First-principles data

We ran DFT (r2SCAN) on strontium cobalt iridium boride (SrCoIrB2) [I-4m2] and found that its field gradient Vzz (Co) is -0.01 ×10²¹ V/m² and its field gradient Vzz (Ir) is 34.6 ×10²¹ V/m².
We ran DFT (r2SCAN) on gold tin phosphide (AuSn3P2) [I4/mmm] and found that its field gradient Vzz (Au) is -7.61 ×10²¹ V/m², its field gradient's asymmetry (Au) is 0.00, its quadrupole coupling size (Au) is 101 MHz and its highest NQR line (Au) is 50.3 MHz.
We ran DFT (r2SCAN) on SrRhIrGe2 [P4/nmm] and found that its field gradient Vzz (Rh) is 3.35 ×10²¹ V/m².
When the Sr-Ir-Pt-Sn compound Sr2IrPt3Sn4 [P-4m2] is calculated with DFT (r2SCAN), the field gradient Vzz (Ir) is -6.50 ×10²¹ V/m² and the field gradient's asymmetry (Ir) is 0.00.
When La3Ir2Sn4 [C2/m] is calculated with DFT (r2SCAN), the field gradient Vzz (Ir) is 12.5 ×10²¹ V/m², the field gradient's asymmetry (Ir) is 0.64, the quadrupole coupling size (Ir) is 247 MHz and the highest NQR line (Ir) is 132 MHz.
When Pu3ICl7 [P3m1] is calculated with r2SCAN+rVV10, the field gradient Vzz (I) is -0.76 ×10²¹ V/m², the field gradient's asymmetry (I) is 0.54, the quadrupole coupling size (I) is 12.6 MHz and the highest NQR line (I) is 3.59 MHz.
When magnesium platinum gold oxide (MgPt2AuO6) [Cmmm] is calculated with DFT (r2SCAN), the field gradient Vzz (Au) is 33.0 ×10²¹ V/m² and the field gradient's asymmetry (Au) is 0.26.
When the Ba-Pd-Ga compound Ba2Pd2Ga [R-3m] is calculated with r2SCAN+rVV10, the field gradient Vzz (Ba) is -3.83 ×10²¹ V/m², the field gradient's asymmetry (Ba) is 0.00, the quadrupole coupling size (Ba) is 21.8 MHz, the highest NQR line (Ba) is 10.9 MHz, the field gradient Vzz (Pd) is 7.46 ×10²¹ V/m² and the field gradient's asymmetry (Pd) is 0.00.
When Fe4Rh2Pd2Pt [C2/m] is calculated with DFT (r2SCAN), the field gradient Vzz (Pt) is 4.69 ×10²¹ V/m² and the field gradient's asymmetry (Pt) is 0.78.
When sodium titanium iridium sulfide (Na3TiIr3S8) [R-3m] is calculated with DFT (r2SCAN), the field gradient Vzz (Ir) is -11.7 ×10²¹ V/m², the field gradient's asymmetry (Ir) is 0.13, the quadrupole coupling size (Ir) is 231 MHz and the highest NQR line (Ir) is 116 MHz.
We ran DFT (r2SCAN) on FeIr4Zn2Ge [P4/mmm] and found that its field gradient Vzz (Ir) is 4.67 ×10²¹ V/m², its field gradient's asymmetry (Ir) is 0.55, its quadrupole coupling size (Ir) is 92.1 MHz and its highest NQR line (Ir) is 48.3 MHz.
When the Sr-Rh-Zn compound Sr6RhZn2 [P2_1/c] is calculated with DFT (r2SCAN), the field gradient Vzz (Rh) is 1.57 ×10²¹ V/m², the field gradient's asymmetry (Rh) is 0.14, the field gradient Vzz (Zn) is 2.22 ×10²¹ V/m², the field gradient's asymmetry (Zn) is 0.86, the quadrupole coupling size (Zn) is 6.54 MHz and the highest NQR line (Zn) is 1.77 MHz.
We ran DFT (r2SCAN) on the Ba-Rh-Pt-Ag compound Ba6RhPtAg [P-31c] and found that its field gradient Vzz (Pt) is -4.01 ×10²¹ V/m² and its field gradient's asymmetry (Pt) is 0.00.
When gold iridium telluride (AuIr2Te4) [Fd-3m] is calculated with r2SCAN+rVV10, the field gradient Vzz (Au) is 0.00 ×10²¹ V/m², the field gradient Vzz (Ir) is -10.2 ×10²¹ V/m², the field gradient's asymmetry (Ir) is 0.00, the quadrupole coupling size (Ir) is 201 MHz and the highest NQR line (Ir) is 100 MHz.
We ran DFT (r2SCAN) on the Sr-Ir-In compound Sr4IrIn [C2/c] and found that its field gradient Vzz (Ir) is -29.8 ×10²¹ V/m², its field gradient's asymmetry (Ir) is 0.16, its quadrupole coupling size (Ir) is 588 MHz and its highest NQR line (Ir) is 295 MHz.
When yttrium platinum telluride (Y5PtTe4) [I4/mmm] is calculated with r2SCAN+rVV10, the field gradient Vzz (Pt) is 41.5 ×10²¹ V/m² and the field gradient's asymmetry (Pt) is 0.00.
When BaPdPt2In4 [R-3m] is calculated with DFT (r2SCAN), the field gradient Vzz (Pd) is -0.16 ×10²¹ V/m².
When the Sr-Au-Al compound Sr3Au2Al4 [C2/m] is calculated with DFT (r2SCAN), the field gradient Vzz (Au) is 38.0 ×10²¹ V/m², the field gradient's asymmetry (Au) is 0.35, the quadrupole coupling size (Au) is 503 MHz and the highest NQR line (Au) is 256 MHz.
When mercury phosphide (HgP2) [P-3m1] is calculated with r2SCAN+rVV10, the field gradient Vzz (Hg) is 8.80 ×10²¹ V/m², the field gradient's asymmetry (Hg) is 0.00, the quadrupole coupling size (Hg) is 82.3 MHz and the highest NQR line (Hg) is 41.2 MHz.
When cesium lead mercury bromide (CsPbHgBr3) [C2/m] is calculated with r2SCAN+rVV10, the field gradient Vzz (Hg) is 4.36 ×10²¹ V/m², the field gradient's asymmetry (Hg) is 0.93, the quadrupole coupling size (Hg) is 40.8 MHz and the highest NQR line (Hg) is 23.2 MHz.
We ran r2SCAN+rVV10 on barium lanthanum gold telluride (BaLaAuTe3) [P2_1/m] and found that its field gradient Vzz (Au) is 7.56 ×10²¹ V/m², its field gradient's asymmetry (Au) is 0.20, its quadrupole coupling size (Au) is 100 MHz and its highest NQR line (Au) is 50.3 MHz.
We ran r2SCAN+U on thallium mercury neptunium iodide (Tl2HgNpI6) [R3] and found that its field gradient Vzz (Hg) is 0.39 ×10²¹ V/m², its field gradient's asymmetry (Hg) is 0.00, its quadrupole coupling size (Hg) is 3.65 MHz and its highest NQR line (Hg) is 1.82 MHz.
We ran DFT (r2SCAN) on the Ca-Pt-Sn compound Ca2PtSn3 [Fmmm] and found that its field gradient Vzz (Pt) is 22.0 ×10²¹ V/m² and its field gradient's asymmetry (Pt) is 0.05.
We ran r2SCAN+rVV10 on Sr2CoIr [R3m] and found that its field gradient Vzz (Ir) is 2.69 ×10²¹ V/m² and its field gradient's asymmetry (Ir) is 0.00.